Calculated properties

β-Si3N4(0001) with 6.0 NH2/nm² and 6.0 NH/nm², band of the Si-N stretch of NH2 bonded to Si (mixed with the motion of the slab's own bonds; 2 modes per cell) at the reacting site before the step N-H* + HfCp(NMe2)3 → N-Hf(C5H5)(NMe2)2* + HNMe2, simulation cell of 1.5 nm²
functional: r2SCAN+rVV10
remark: such values missed their lab check in r2SCAN+rVV10
intensity-weighted band centre (harmonic): 836 cm^-1
harmonic freq. (deuterated, H → D): 794 cm^-1

an O vacancy near the interface of amorphous Hf0.5Zr0.5O2 on amorphous SiO2, 0.3 Å into the amorphous Hf0.5Zr0.5O2 from interface 1, total charge +1, reaction: H in the O vacancy → the vacancy + H on a nearby anion
functional: r²SCAN
remark: one path at one site in one model; not checked against measurements
energy barrier from the initial state to the transition state: 2.17 eV

4H-silicon carbide, P at the Si position, polytype 4H, cubic (k) Si site, charge state +1, N_def = 1E20 cm^-3, direction-averaged, carrier scattering of phonons omitted
functional: HSE06 (partly with r2SCAN force constants) + T-matrix and Boltzmann transport
remark: the same calculation in r2SCAN missed its lab check on dopants that give free carriers; the defect's scattering is probably a little low
κ_lat at 300 K with the defect modeled as a pure force-constant perturbation: 448 W m⁻¹ K⁻¹

free-standing (111) slab of nonpolar orthorhombic (Pbcn) ZrO2 with 4 cation layers, hkl relative to a 5.0 Å × 5.6 Å × 5.2 Å cell, unpassivated
functional: r2SCAN on r2SCAN+rVV10 geometries
remark: not checked against measurements; the Pbcn crystal isn't quite a minimum; it may have no barrier to the lower form; only metastable
surface energy per unit area (mean of both faces): 1.32 J m-2
ΔE_tot w.r.t. the bulk P21/c phase: 623.9 meV per cation
absolute electrostatic potential energy difference between the vacuum regions on either side of the slab: 0.00 eV

Ga atom dissolved interstitially in amorphous SiO2, charge state +2, E_F at midgap, averaged over the lowest-energy site of each cell
functional: r2SCAN+rVV10 on r2SCAN geometries
remark: not checked against measurements; a learned potential made the glass
formation energy with μ_Ga = E(bulk Ga): 3.81 eV
E_sol vs. isolated Ga atom: 0.78 eV

gallium(III) nitride (GaN), Li at the Ga position, -2 charge state, 1 × 10²⁰ defects per cm³, excluding scattering by free carriers, isotropic average
functional: HSE06 (partly with r2SCAN force constants) + T-matrix and Boltzmann transport
remark: the same calculation in r2SCAN missed its lab check on dopants that give free carriers
κ_lat at 300 K with the defects modeled as pure mass disorder: 167 W m⁻¹ K⁻¹

a-InZnO (In:Zn = 1:3), O atom (bonded to 4 Zn at 1.90 to 2.05 Å), defect-free, melt-quenched sample 1
functional: r2SCAN with semicore states
remark: such values missed their lab check; a learned potential made the glass
¹⁷O quadrupolar coupling constant C_Q: -1.00 MHz

a shorted capacitor of polar (Pca21) HfO2 (001) between Hf(0001) electrodes, 8 cation planes thick, hcp Hf strained to fit the film, abrupt single-domain model, polarization counted from cubic fluorite
functional: PBEsol on r2SCAN+rVV10 geometries
remark: the same calculation in r2SCAN+rVV10 missed its lab check; the electrode is strained by up to 5.6%; includes any change in the interface's bonding
Δφ_Bn on switching P from pointing toward the electrode to pointing away from it: -0.41 eV

gallium(III) arsenide (GaAs), Si–S complex (Si(As)–S(As)), charge 0, Cs symmetry, local vibrational mode: the 2nd highest of 3
functional: r²SCAN
fractional contribution of the defect's silicon atom to the kinetic energy of the mode: 0.79
largest single-atom fractional contribution to the mode kinetic energy among the 3 Ga neighbors 2.37 Å away from the Si of the defect: 0.10
kinetic energy fraction of the mode localized on the 2nd largest contributor of the 3 Ga neighbors at 2.37 Å from the defect Si: 0.04
3rd highest kinetic energy distribution (KED) fraction among the 3 gallium atoms 2.37 Å from the defect's silicon: 0.04
displacement angle θ relative to ⟨100⟩ (defect Si): 18 °

tetragonal KNbO3(001) thin film (space group P4mm) with aluminum (001) top and bottom electrodes shorted together, 16 cation planes thick, ending in NbO2 below and KO above, fcc Al strained to fit the film, abrupt single-domain model
functional: LDA on r2SCAN+rVV10 geometries
remark: not checked against measurements; an electrode reconstructed
excess energy of the P↑ state over the P↓ state: 0.06 J m-2

the gas-phase reaction MoOF4 + SiCl(OSiH3)3 → Mo(OSi(OSiH3)3)ClF4, second reactant: a molecular model of a chloride; surface modeled: silica
functional: ωB97X-D3(BJ)
q(Mo) (Hirshfeld, product): 1.06 e
q(Si) at the reaction center of the product molecule (Hirshfeld): 0.63 e

alpha-quartz silicon dioxide, O self-interstitial, total magnetic moment 1 μB for q = -1 and 0 μB for q = -2, metastable configuration at q = -1
functional: DD-r2SCAN
remark: such values missed their lab check
vertical luminescence energy for conduction-band electron capture, initial defect charge -1: 2.04 eV
vertical optical ionization energy, electron to the conduction band, initial charge state -2: 6.45 eV
vertical luminescence energy for valence-band hole capture, initial defect charge -2: 4.13 eV
vertical valence-band-to-defect transition energy, initial charge -1: 8.54 eV